Simulation summary

Q: What does HSE06 give for a Ge vacancy near the SiO2/relaxed Si0.25Ge0.75(001) interface (6.1 Å deep on the Si0.25Ge0.75 side of interface 2, site with 3 Ge and 1 Si bonds, EF = E_VBM(Si0.25Ge0.75), μ from Ge) (remark: one site in one model; not checked against measurements)?
A: The defect formation energy in charge state 0 is 3.56 eV, the defect formation energy in charge state -1 is 3.74 eV, the defect formation energy in charge state -3 is 5.16 eV and the defect formation energy in charge state -4 is 6.26 eV.

Q: What does HSE06 give for a Si vacancy near the interface of SiO2 on Si(111) (4.9 Å into the Si from interface 1, at a site bonded to 4 Si, Fermi level at the VBM of Si, against Si) (remark: one site in one model; not checked against measurements)?
A: The defect formation energy in charge state +2 is 4.10 eV.